Computed values

When SnNi5SiP3 (Cmc21) is calculated with r2SCAN meta-GGA, the formation enthalpy is -0.41 eV/atom. We ran r2SCAN+U on SnCrCs2Cl6 (I4/mmm) and found that its magnetic moment per atom is 0.00 Bohr magnetons per atom. When FeMnSm2O6 (P21/c) is calculated with r2SCAN meta-GGA, the atomic volume is 11.6 Å^3/atom. When CaSi2P2F2 (P3m1) is calculated with r2SCAN+rVV10, the magnetic moment per atom is 0.00 Bohr magnetons per atom. Experimentally, RbAuBr3Cl (phase not stated) has a density of 4.7 g/cm³ (pycnometry). We ran r2SCAN+rVV10 on RbAuBr3Cl (C2) and found that its crystal density is 4.95 g/cc and its atomization energy per atom is 2.68 eV/atom. We ran r2SCAN+rVV10 on RuTl2Cl6 (I4/mmm) and found that its crystal density is 5.31 g/cc, its energy relative to competing phases is -48 meV atom⁻¹ and its atomization energy per atom is 3.21 eV/atom. We ran r2SCAN meta-GGA on KFeTi2Se5 (P21/m) and found that its formation enthalpy is -1.15 eV/atom. We ran r2SCAN+rVV10 on PbNi3KS2 (R-3m) and found that its crystal density is 5.60 g/cc, its atomization energy per atom is 4.05 eV/atom and its electronic density of states at the Fermi level N(EF) is 0.09 per eV per atom. When Pt3MgO6 (Cmmm) is calculated with r2SCAN meta-GGA, the crystal density is 10.46 g/cc, the energy relative to competing phases is -45 meV atom⁻¹ and the atomization energy per atom is 4.71 eV/atom. When Tl3NbTe4 (I-42m) is calculated with r2SCAN+rVV10, the magnetic moment per atom is 0.00 Bohr magnetons per atom. Measurements on NaSbSe2 (β, NaCl type, high-temperature modification, Fm-3m) find a density of 4.73 g/cm³ (X-ray density). We ran r2SCAN+rVV10 on NaSbSe2 (Fd-3m) and found that its crystal density is 4.98 g/cc, its energy relative to competing phases is 27 meV atom⁻¹ and its atomization energy per atom is 3.06 eV/atom. We ran r2SCAN fit to orders on VCaHO2 (I4/mcm) (transition: Néel) and found that its θCW (fit to energies of magnetic configurations) is -605 K, its spin-wave bandwidth from exchange constants fitted to magnetic orderings is 206 meV and its magnon velocity from energy mapping is 74.6 km/s. We ran HSE06 hybrid DFT on AgKO2 (Cmcm) and found that its calculated min. direct gap is 3.20 eV, its crystal density is 3.86 g/cc and its energy relative to competing phases is 63 meV atom⁻¹. We ran r2SCAN meta-GGA on BeLi3BrF4 (R3m) and found that its formation enthalpy is -2.91 eV/atom. When NiCoZr4 (I422) is calculated with r2SCAN meta-GGA, the atomic volume is 18.3 Å^3/atom. We ran r2SCAN+D4 on IrSeBr (P21/m) and found that its calculated electronic band gap is 1.08 eV. When sulvanite-type TaCu3Se4 is calculated with r2SCANh, the atomic volume is 22.9 Å^3/atom. We ran r2SCAN meta-GGA on MnTaSi (P-62m) and found that its magnetic moment per atom is 0.00 Bohr magnetons per atom. We ran r2SCAN meta-GGA on HfO2 (P42/nmc) and found that its magnetic moment per atom is 0.00 Bohr magnetons per atom. We ran r2SCAN meta-GGA on Co3Hf4As4 (P-43m) (spin-restricted) and found that its crystal density is 10.85 g/cc, its atomization energy per atom is 5.50 eV/atom and its electronic density of states at the Fermi level N(EF) is 0.22 per eV per atom. We ran r2SCAN meta-GGA on AlPtSi (F-43m) and found that its formation enthalpy is -0.80 eV/atom. We ran r2SCAN meta-GGA on MoCrLa2O6 (R-3) and found that its crystal density is 6.97 g/cc, its energy relative to competing phases is 55 meV atom⁻¹ and its atomization energy per atom is 6.38 eV/atom. When double perovskite ReCrSr2O6 (I4/m) is calculated with r2SCAN meta-GGA, the crystal density is 7.11 g/cc, the energy relative to competing phases is -45 meV atom⁻¹, the atomization energy per atom is 5.77 eV/atom and the electronic density of states at the Fermi level N(EF) is 0.26 per eV per atom. When NbGa2RbO6 (P6322) is calculated with r2SCAN+rVV10, the formation enthalpy is -2.29 eV/atom.